- [Au(SO3)2]3− in water, linear, singlet, ligand bound by 2 S; ligand, in any protonation state: sulfite: ωB97M-V/SMD//B3LYP-D4 with no outer waters Au-S(ligand) bond order (Wiberg) 0.41